Computed values

When L12 Ni3Si is calculated with DFT (PBEsol), the density of states within about 0.4 eV of the Fermi level is 0.625 states/eV per atom.